With rev-vdW-DF2, we obtain for the decomposition of surface-bound CCHCHC to 2 surface-bound CHC fragments on the Ni(111) facet (remark: not checked against measurements) a reaction energy relative to isolated adsorbed species, without coadsorbate interactions of 0.29 eV.
Calculations on an O atom (bonded to 1 In, 1 Ga and 1 Zn; 3.63 Å from the defect) at interstitial H (charge -1; as H on metal; nearest metals Ga at 1.7 Å, Zn at 1.8 Å, Ga at 2.5 Å, In at 2.9 Å and In at 3.2 Å) in a-InGaZnO4 (cooling rate 3 K/ps) with r2SCAN (remark: such values missed their lab check; a learned potential made the glass; usually not the lowest form at this charge) yield a C_Q (e²qQ/h) of ¹⁷O of -4.88 MHz and an electric-field-gradient (EFG) asymmetry η of 0.76.